Calculated properties

TlCdCrBr6 (P312) / PBEsol / cell volume per atom: 31.6 Å³/atom